{"compound": "Si", "system": "substitutional tin dopant next to a substitutional gallium dopant, in its lowest form at each charge", "method": "r2SCAN meta-GGA", "relaxation volume (charge 0) [Å³]": 14.4, "slope of the formation energy with tensile biaxial strain in the (001) plane (charge 0) [meV/%]": -110, "slope of the formation energy with tensile strain under uniaxial stress along [110] (charge 0, minimum over orientations) [meV/%]": -79, "slope of the formation energy with tensile strain under uniaxial stress along [110] (charge 0, maximum over orientations) [meV/%]": -24}
{"compound": "scission of a ring bond in cyclo[CCCHCHCHCH]*, yielding CCHCHCHCHC*, on Pt(111)", "method": "optB88-vdW//rev-vdW-DF2", "remark": "not checked against measurements", "reaction energy (each species adsorbed separately) [eV]": -0.06}
{"compound": "wurtzite Al0.86B0.14N(0001) sandwiched between short-circuited N-terminated WN(0001) electrodes", "system": "8 cation planes thick, ordered alloy with zigzag chains of the rarer cation, NiAs-type WN strained to fit the film, abrupt single-domain model", "method": "r2SCAN+rVV10", "remark": "not checked against measurements", "mean out-of-plane polar cation-anion offset in the bulk [Å]": 0.56}
{"compound": "hydroxylated monoclinic ZrO2(-111), with 4.5 bridging OH per nm²", "system": "N atom (bonded to 3 C; one of 2 alike) of intact adsorbed 1,3-dimethylimidazol-2-ylidene, coverage 0.75 per nm²", "method": "HSE06 ΔSCF on r2SCAN+rVV10 geometries", "remark": "its lab check passed, but had no case like this; a bond of the surface opens", "core-level N 1s binding energy (from the vacuum level of the adsorbate-free surface, calibrated to one measured line) [eV]": 405.86}
{"compound": "rutile SnO2", "system": "copper substitutional on tin, net spin 3 μB at charge 0 and 2 μB at charge -1", "method": "HISS", "remark": "the spin is unsure; such values missed their lab check", "vertical emission energy if radiative (electron capture at charge 0) [eV]": 1.35, "vertical photoionization energy (electron release from charge -1) [eV]": 3.84, "vertical emission energy if radiative (hole capture at charge -1) [eV]": 0.21, "vertical photoionization energy (hole release from charge 0) [eV]": 2.70}
{"compound": "Ge dangling bond with O_3 back-bonding and an added H, near the GeO2-on-Ge(111) interface", "system": "5.9 Å into the amorphous GeO2 from interface 2", "method": "HSE06 hybrid DFT", "remark": "one site in one model; a lower structure may be missing; not checked against measurements", "binding energy (positive if bound) relative to a free H atom (charge 0 before and after) [eV]": 3.62, "binding energy (positive if bound) relative to a free H atom (Fermi level at the CBM of Ge) [eV]": 3.45}
{"compound": "GaN", "system": "interstitial lithium next to a lithium substitutional on gallium, charge 0, spin 1/2, about Cs symmetry, nucleus: N with 4 Ga at 1.93 to 1.95 Å, 2.98 Å from the atom with the most spin, mean of 2 alike", "method": "PBEsol on HSE06 geometries", "isotropic ¹⁴N hyperfine coupling a [MHz]": 2.12, "axial ¹⁴N hyperfine coupling b (A∥ = a + 2b) [MHz]": 2.91, "quadrupole coupling eQVzz/h of ¹⁴N [MHz]": 0.32, "net spin on the atom (in its Voronoi cell) [electrons]": 0.054}
{"compound": "clean Si(001)-(2×1) apart from the reaction site", "system": "reaction CH3* + H* → CH4(g) (recombinative desorption) at facing atoms of two dimer rows (Ge-CH3 and Ge-H), 2.36 nm² cell", "method": "transition-state theory on r2SCAN+rVV10", "remark": "this method missed its lab check on barriers; a bare dimer is flat rather than buckled in some state; a state with two lone dangling bonds may have a lower, spin-polarized form", "log10 of the rate constant of crossing the barrier in s⁻¹ (400 °C)": -3.0, "log10 of the rate constant of crossing the barrier in s⁻¹ (600 °C)": 0.7, "log10 of the rate constant of crossing the barrier in s⁻¹ (800 °C)": 3.0, "log10 of the rate constant of crossing the barrier in s⁻¹ (1000 °C)": 4.7}
{"compound": "vapor-phase conversion of ReCl5 and BH3 into ReHCl4 and BH2Cl by exchange of ligands", "method": "PBE0-D3(BJ)//ωB97X-D3(BJ) (ωB97X-V for some structures)", "remark": "not checked against measurements; strong spin-orbit coupling is left out", "transition-state enthalpy at 298 K (relative to the separated reactants, triplet path, step 2 of 2) [kJ/mol]": -42.5}
{"compound": "rutile TiO2 supercell (16 formula units) with 1 B substituting for Ti and 1 F for O", "system": "lowest arrangement found, stress-free, space group P1, the ideal rutile cell's axes a ≤ b", "method": "DFT-LDA", "remark": "not checked against measurements; the rutile cell can't hold a distortion that may lower it", "lattice constant a [Å]": 4.543, "lattice constant b [Å]": 4.583, "lattice constant c [Å]": 2.906, "volume per formula unit [Å³]": 30.26, "largest deviation of a cell angle from 90° [degrees]": 0.2}
{"compound": "Ir", "space_group": "Fm-3m", "system": "Sc on Ir's site", "method": "r2SCAN meta-GGA", "remark": "not checked against measurements", "solution energy (against bulk Sc) [eV]": -2.45}
{"compound": "the reactant complex of the gas-phase ligand exchange Ti(CH3)Cl3 + AlI3 → TiCl3I + Al(CH3)I2", "system": "singlet", "method": "ωB97M-V//ωB97X-D3(BJ)", "remark": "not checked against measurements", "enthalpy at 298 K relative to the separated reactants [kJ/mol]": -57.7}
{"compound": "NbSi2", "space_group": "P6222", "system": "Cr on Nb's site", "method": "RPBE on r2SCAN geometries", "magnetic moment of Cr [μB]": 0.65}
{"compound": "heavily Ga-doped Si3Ge (P-4m2) with 0.521% substitution on the Si sublattice (1.9×10²⁰ cm⁻³)", "system": "ordered alloy, periodic array of neutral dopants, site beside 2 Si and 2 Ge, at the undoped r2SCAN lattice, site symmetry mm2, no spin-orbit coupling", "method": "TASK on r2SCAN geometries", "remark": "not checked against measurements", "theoretical band gap of the undoped host [eV]": 0.756}
{"compound": "amorphous oxide with a metal composition of In:Ga:Zn = 3:1:1", "system": "O atom (neighbours In at 2.08 Å (which has 5 O), In at 2.20 Å (6 O), In at 2.22 Å (5 O), In at 2.34 Å (5 O); 2.47 Å from the defect) at an O vacancy (charge +2; the missing O was bonded to 3 In and 1 Zn; nearest metals In at 2.2 Å, In at 2.4 Å, Zn at 2.7 Å, In at 2.7 Å and Zn at 2.9 Å), 1 eV broadening, energy scale calibrated to ZnO's measured peak", "method": "r2SCAN with a full core hole", "remark": "not checked against measurements; a learned potential made the glass", "peak cross-section of the O K-edge absorption (1st of 2 peaks) [Mb]": 1.17, "peak cross-section of the O K-edge absorption (2nd of 2 peaks) [Mb]": 0.60}
{"compound": "1st TS for Si-Ge cleavage with HF2⁻(aq) as the etching species and the Si(GeH3)(OH)F-GeH3 cluster standing in for SiGe", "system": "3 further explicit waters, etchant at 1 mol/L, associative path; at this point: Si-F forms", "method": "B3LYP-D4/C-PCM", "Si-Ge distance (bond to the leaving group) [Å]": 2.393, "magnitude of the imaginary frequency [cm-1]": 68, "Si-F distance (forming bond) [Å]": 2.193, "angle between the forming bond and the bond to the leaving group [degrees]": 81}
{"compound": "amorphous In-Zn oxide (In:Zn = 5:1)", "system": "O atom (bonded to 4 In; 3.42 Å from the defect) at an O vacancy holding one H (charge +1; as H on metal; the missing O was bonded to 3 In; nearest metals In at 2.0 Å, In at 2.3 Å, In at 2.3 Å, Zn at 3.0 Å and In at 3.4 Å)", "method": "LAK on r2SCAN geometries", "remark": "such values missed their lab check; a learned potential made the glass", "quadrupole coupling C_Q of ¹⁷O [MHz]": 1.85}
{"compound": "monoclinic HfO2", "space_group": "No. 14", "system": "tin substitutional on hafnium next to a carbon substitutional on oxygen, on the O site with 3 Hf neighbours at a mean 2.08 Å, net spin 0 μB at charge +2 and 1 μB at charge +1, in a metastable form at charge +1", "method": "DD-r2SCAN", "remark": "it has rearranged away from the named sites; one charge is never the lowest (negative U); such values missed their lab check", "relaxation energy (charge +2, from the geometry of charge +1) [eV]": 1.29, "Huang Rhys factor (charge +2, from the geometry of charge +1)": 43, "effective phonon energy (charge +2, along the +2/+1 configuration coordinate) [meV]": 25, "relaxation energy (charge +1, from the geometry of charge +2) [eV]": 0.97, "Huang Rhys factor (charge +1, from the geometry of charge +2)": 39, "effective phonon energy (charge +1, along the +2/+1 configuration coordinate) [meV]": 19}
{"compound": "Ru(tmm)(CO)3 adsorbed on Al-terminated RuAl(100) precovered with 1.9 tmm per nm²", "system": "1.61 nm² cell, tmm: trimethylenemethane", "method": "rev-vdW-DF2", "remark": "this method missed its lab check on clean surfaces; it binds differently on the clean surface", "change in adsorption energy from the clean surface (positive if weaker) [eV]": -0.05}
{"compound": "(CH3)2NNH2(ads) → CH3N(CH2)NH2(ads) + H(ads) on Me-amd-precovered (3.1 nm⁻²) Ru(0001)", "system": "1.59 nm² cell, Me-amd: N,N'-dimethylacetamidinate", "method": "RPBE//rev-vdW-DF2", "remark": "any barrier to entering the layer is left out", "energy of the transition state relative to the gas-phase reactant [eV]": 2.43}
{"compound": "cubic ZrC", "space_group": "No. 225", "system": "platinum substitutional on carbon", "method": "r2SCAN meta-GGA", "remark": "not checked against measurements", "solution energy (against bulk Pt and diamond) [eV]": 3.25}
{"compound": "amorphous indium-gallium oxide (2:1 In:Ga)", "system": "In atom (bonded to 6 O; 3.66 Å from the defect) at an O vacancy holding one H (charge +1; as H on metal; the missing O was bonded to 2 In and 1 Ga; nearest metals Ga at 1.9 Å, In at 2.1 Å, In at 2.7 Å, In at 3.3 Å and In at 3.5 Å)", "method": "LAK on r2SCAN geometries", "remark": "such values missed their lab check, which had only other elements; a learned potential made the glass", "quadrupole coupling C_Q of ¹¹⁵In [MHz]": 237}
{"compound": "tetragonal HfSiO4", "space_group": "No. 141", "system": "titanium substitutional on hafnium next to a fluorine substitutional on oxygen, charge 0, spin 1/2, about Cs symmetry, nucleus: O with 1 Si at 1.63 Å, 1 Ti at 2.11 Å and 1 Hf at 2.25 Å, 2.11 Å from the atom with the most spin, mean of 2 alike", "method": "r2SCAN on HSE06 geometries", "net spin on the atom (in its Voronoi cell) [electrons]": -0.001}
{"compound": "bixbyite In2O3", "system": "interstitial nitrogen, charge +2, spin 1/2, about C1 symmetry, nucleus: In with 5 O at 2.08 to 2.20 Å, 3.49 Å from the atom with the most spin", "method": "HSE06 hybrid DFT", "remark": "the isotropic part lacks core polarization", "isotropic ¹¹⁵In hyperfine coupling a [MHz]": 8.91, "axial ¹¹⁵In hyperfine coupling b (A∥ = a + 2b) [MHz]": 1.60}